{"compound": "InGa2Zn", "space_group": "Pmmm, orthorhombic", "method": "SevenNet-l3i5 (machine-learned potential)", "remark": "doubtful: it relaxed to a cell whose proportions differ from the given one's by over 8%", "formation energy per atom [eV atom⁻¹]": 0.05}
{"compound": "SrRu2P2", "space_group": "I4/mmm, tetragonal", "method": "DFT (LDA)", "V/N [Å3/atom]": 17.4}
{"compound": "K2MgC2O6", "space_group": "R-3m, rhombohedral", "method": "optB88-vdW", "formation energy per atom [eV atom⁻¹]": -2.15}
{"compound": "CaTeO4 (calcium tellurate)", "space_group": "P2/c, monoclinic", "system": "on the lattice of CaWO4", "method": "DFT-r2SCAN", "average nearest-neighbor distance [Å]": 1.953, "mean bond length between the Te site and its 6 nearest neighbours [Å]": 1.946}
{"compound": "TiPtS2Se2", "space_group": "P3m1, trigonal", "system": "-2% uniaxial strain along [1-100]", "method": "r²SCAN+D3(BJ)", "remark": "without LO-TO splitting", "top zone-centre optical mode [1/cm]": 354}
{"compound": "NiCu2Al", "space_group": "P4/mmm, tetragonal", "method": "EAM (force field)", "remark": "without LO-TO splitting", "top zone-centre optical mode [1/cm]": 301}
{"compound": "Sc4FeRu3", "space_group": "Im-3m, cubic", "method": "DFT-HSE06", "remark": "doubtful", "formation energy per atom [eV atom⁻¹]": -0.54}
{"compound": "CGa4Cl6O", "space_group": "R3m, rhombohedral", "method": "r²SCAN+D3(BJ)", "hole eff. mass (directional harmonic avg.) [mₑ]": 1.126}
{"compound": "Cs4Na4PoTe3", "space_group": "I4mm, tetragonal", "method": "r²SCAN+rVV10", "formation energy per atom [eV atom⁻¹]": -1.21}
{"compound": "Cu2IrGa", "space_group": "P4/mmm, tetragonal", "method": "PET-OMAD-S (machine-learned potential)", "formation energy per atom [eV atom⁻¹]": -0.20}
{"compound": "Os2AlInO8", "space_group": "P-1, triclinic", "method": "DFT (LDA)", "net magnetization [Bohr magnetons per atom]": 0.04}
{"compound": "TiVCo2Sb2", "space_group": "P-4m2", "method": "MACE-MPA-0 (machine-learned potential)", "C44 [GPa]": 57.99, "Poisson's ratio (Voigt–Reuss–Hill average)": 0.313, "longitudinal acoustic velocity (polycrystalline average) [km/s]": 5.814, "polycrystalline transverse sound velocity [km/s]": 3.032, "Debye temperature from elastic constants [K]": 395.9}